First-principles data

According to optB88-vdW, SnPtS4 in C2/m (+1.5% biaxial strain in the (001) plane) has an electron effective mass of 0.44 mₑ.